Simulation summary

With HSE06 hybrid DFT, we obtain for a substitutional sodium impurity at the aluminum site in alpha-Al2O3 (charge +1, spin 3/2, about C3 symmetry, nucleus: O with 4 Al at 1.84 to 2.04 Å, 2.77 Å from the atom with the most spin, mean of 3 alike) (remark: the ground state is unsure) a smallest-magnitude principal value of the ¹⁷O hyperfine tensor of -0.16 MHz, a principal component of A(¹⁷O) with the second-largest magnitude of 0.38 MHz, a ¹⁷O HFC principal value Aii (greatest in magnitude) of -3.50 MHz and a core-polarization contribution to the ¹⁷O isotropic hyperfine coupling constant of 1.07 MHz. Calculations on the silicon–silicon complex (Si_Hf–Si_Hf) in m-HfO2 (charge -1, spin 1/2, about C1 symmetry, nucleus: O with 1 Si at 1.67 Å and 2 Hf at 2.12 to 2.19 Å, 1.67 Å from the atom with the most spin) with HSE06 hybrid DFT (remark: this charge is never the stable one) yield a smallest-magnitude principal value of the ¹⁷O hyperfine tensor of -44.3 MHz, a principal component of A(¹⁷O) with the second-largest magnitude of -45.4 MHz, a ¹⁷O HFC principal value Aii (greatest in magnitude) of -67.8 MHz and a core-polarization contribution to the ¹⁷O isotropic hyperfine coupling constant of 4.86 MHz.